slab model of the monoclinic HfO2 (100) surface (P21/c, free-standing, 6 cation layers), biaxially strained by +3%, no adsorbates | r²SCAN+rVV10 (remark: not checked against measurements) | effective coordination number (ECoN) of cation layer 1, counted from the surface (average of the two surfaces): 4.9 | effective coordination number (ECoN) of cation layer 2, counted from the surface (average of the two surfaces): 6.5 | effective coordination number (ECoN) of cation layer 3, counted from the surface (average of the two surfaces): 6.6
unsupported (101) nanosheet comprising 8 cationic layers of t-ZrO2 (P42/nmc), orientation given for a 3.6 × 3.6 × 5.2 Å bulk cell, uncapped film at its equilibrium in-plane lattice constants, areas referred to the as-cut film | r²SCAN+rVV10 (remark: not checked against measurements) | effective coordination number (ECoN) of cation layer 1, counted from the surface (average of the two surfaces): 6.4 | effective coordination number (ECoN) of cation layer 2, counted from the surface (average of the two surfaces): 7.1 | effective coordination number (ECoN) of cation layer 3, counted from the surface (average of the two surfaces): 6.9 | effective coordination number (ECoN) of cation layer 4, counted from the surface (average of the two surfaces): 6.8